First-principles data

β′-MoO3 [P21/c]; r²SCAN; net magnetic moment μ 0.0 Bohr magnetons per atom